{"compound": "tetragonal YRbSe4", "space_group": "P4/nbm", "method": "r2SCAN+rVV10", "elastic tensor component C11 [GPa]": 80.7, "elastic tensor component C12 [GPa]": 48.0, "elastic tensor component C13 [GPa]": 16.0, "elastic tensor component C33 [GPa]": 59.0, "elastic tensor component C44 [GPa]": 16.7, "elastic tensor component C66 [GPa]": 55.0}
{"compound": "rhombohedral V4Ca6BaO17", "space_group": "R-3m", "method": "r2SCAN with spin–orbit coupling", "hole-band spin splitting [meV]": 0.00, "spin-splitting coefficient αVB [eV Å]": 0.00, "spin splitting of the conduction band [meV]": 0.00, "conduction-band spin-splitting coefficient α [eV Å]": 0.00}